Task: estimate the CCSD(T)//PBE0-D3(BJ) result for the gas-phase reaction WF5 → WF4 + F.
Answer: bond dissociation enthalpy at 298 K 437.4 kJ/mol

Q: What does PBE0-D3(BJ) give for the gas-phase reaction Mn(OAc)2 → Mn(OAc) + OAc (remark: not checked against measurements; the functionals disagree widely)?
A: The bond dissociation enthalpy at 298 K is 448.0 kJ/mol and the reaction entropy at 298 K and 1 bar is 192 J/(mol K).

Q: What does ωB97M(2)//PBE0-D3(BJ) give for the gas-phase reaction InH2(CF3) → InH2 + CF3 (remark: not checked against measurements)?
A: The bond dissociation enthalpy at 298 K is 269.2 kJ/mol.

Q: What does PBE0-D3(BJ) give for the gas-phase reaction BMe(NH2)2 → BMe(NH2) + NH2 (remark: not checked against measurements)?
A: The bond dissociation enthalpy at 298 K is 518.6 kJ/mol and the reaction entropy at 298 K and 1 bar is 169 J/(mol K).

Q: What does ωB97M-V//PBE0-D3(BJ) give for the gas-phase reaction Ba(Me-amd)2 → Ba(Me-amd) + Me-amd (Me-amd: N,N'-dimethylacetamidinato) (remark: not checked against measurements)?
A: The bond dissociation enthalpy at 298 K is 381.7 kJ/mol, the Gibbs energy of reaction at 298 K and 1 bar is 328 kJ/mol, the Gibbs energy of reaction at 500 K and 1 bar is 289 kJ/mol and the Gibbs energy of reaction at 700 K and 1 bar is 250 kJ/mol.

Task: estimate the ωB97M(2)//PBE0-D3(BJ) result for the gas-phase reaction TeH(NHtBu) → TeH + NHtBu (remark: not checked against measurements; spin-orbit coupling is treated only roughly).
Answer: bond dissociation enthalpy at 298 K 200.9 kJ/mol

Task: estimate the CCSD(T)//PBE0-D3(BJ) result for the gas-phase reaction SeH(OEt) → SeH + OEt (remark: not checked against measurements).
Answer: bond dissociation enthalpy at 298 K 217.0 kJ/mol

Q: What does ωB97M(2)//PBE0-D3(BJ) give for the gas-phase reaction Y(OMe)3 → Y(OMe)2 + OMe (remark: not checked against measurements)?
A: The bond dissociation enthalpy at 298 K is 451.0 kJ/mol.

Q: What does r2SCAN-D4//PBE0-D3(BJ) give for the gas-phase reaction SiH3(NHEt) → SiH3 + NHEt (remark: not checked against measurements)?
A: The bond dissociation enthalpy at 298 K is 366.5 kJ/mol.

Task: estimate the ωB97M-V//PBE0-D3(BJ) result for the gas-phase reaction Mn(MeCp)(CO)3 → Mn(MeCp)(CO)2 + CO (remark: this method missed its lab check; unsure, as CCSD(T) disagrees; a ground state's spin is unsure).
Answer: bond dissociation enthalpy at 298 K 180.4 kJ/mol, Gibbs energy of reaction at 298 K and 1 bar 128 kJ/mol, Gibbs energy of reaction at 500 K and 1 bar 92 kJ/mol and Gibbs energy of reaction at 700 K and 1 bar 56 kJ/mol

Q: What does PBE0-D3(BJ) give for the gas-phase reaction RhCl(CO)2 → RhCl(CO) + CO (remark: not checked against measurements; spin-orbit coupling is treated only roughly)?
A: The bond dissociation enthalpy at 298 K is 196.3 kJ/mol and the reaction entropy at 298 K and 1 bar is 142 J/(mol K).

Task: estimate the r2SCAN-D4//PBE0-D3(BJ) result for the gas-phase reaction WFCl5 → WCl5 + F (remark: spin-orbit coupling is treated only roughly).
Answer: bond dissociation enthalpy at 298 K 400.9 kJ/mol

Q: What does CCSD(T)//PBE0-D3(BJ) give for the gas-phase reaction MoCl4(OH) → MoCl4 + OH (remark: not checked against measurements)?
A: The bond dissociation enthalpy at 298 K is 246.0 kJ/mol.

Q: What does ωB97M(2)//PBE0-D3(BJ) give for the gas-phase reaction TaCl5(NH3) → TaCl5 + NH3 (remark: not checked against measurements)?
A: The bond dissociation enthalpy at 298 K is 118.8 kJ/mol.

Task: estimate the ωB97M(2)//PBE0-D3(BJ) result for the gas-phase reaction BMe2(vinyl) → BMe2 + vinyl (remark: not checked against measurements).
Answer: bond dissociation enthalpy at 298 K 482.7 kJ/mol

Task: estimate the PBE0-D3(BJ) result for the gas-phase reaction MoCl3(OiPr)2 → MoCl2(OiPr)2 + Cl.
Answer: bond dissociation enthalpy at 298 K 274.9 kJ/mol and reaction entropy at 298 K and 1 bar 144 J/(mol K)

Task: estimate the ωB97M(2)//PBE0-D3(BJ) result for the gas-phase reaction P(OEt)3 → P(OEt)2 + OEt (remark: not checked against measurements).
Answer: bond dissociation enthalpy at 298 K 391.1 kJ/mol

Task: estimate the CCSD(T)//PBE0-D3(BJ) result for the gas-phase reaction SiCl3(hmds) → SiCl3 + hmds (hmds: bis(trimethylsilyl)amido) (remark: not checked against measurements).
Answer: bond dissociation enthalpy at 298 K 476.3 kJ/mol

Q: What does r2SCAN-D4//PBE0-D3(BJ) give for the gas-phase reaction Ir(MeCp)(C4H6) → Ir(C4H6) + MeCp (C4H6: butadiene) (remark: not checked against measurements)?
A: The bond dissociation enthalpy at 298 K is 490.4 kJ/mol.

Q: What does CCSD(T)//PBE0-D3(BJ) give for the gas-phase reaction MoMe5 → MoMe4 + Me?
A: The bond dissociation enthalpy at 298 K is 139.8 kJ/mol.

Task: estimate the PBE0-D3(BJ) result for the gas-phase reaction ReCl → Re + Cl (remark: a ground state's spin is unsure).
Answer: bond dissociation enthalpy at 298 K 315.4 kJ/mol and reaction entropy at 298 K and 1 bar 90 J/(mol K)

Q: What does r2SCAN-D4//PBE0-D3(BJ) give for the gas-phase reaction NbBr4 → NbBr3 + Br (remark: not checked against measurements)?
A: The bond dissociation enthalpy at 298 K is 352.1 kJ/mol.

Q: What does ωB97M-V//PBE0-D3(BJ) give for the gas-phase reaction GaMe2(SMe) → GaMe2 + SMe (remark: not checked against measurements)?
A: The bond dissociation enthalpy at 298 K is 345.8 kJ/mol, the Gibbs energy of reaction at 298 K and 1 bar is 298 kJ/mol, the Gibbs energy of reaction at 500 K and 1 bar is 263 kJ/mol and the Gibbs energy of reaction at 700 K and 1 bar is 229 kJ/mol.

Q: What does PBE0-D3(BJ) give for the gas-phase reaction AlCpCl2 → AlCpCl + Cl (remark: not checked against measurements)?
A: The bond dissociation enthalpy at 298 K is 462.0 kJ/mol and the reaction entropy at 298 K and 1 bar is 136 J/(mol K).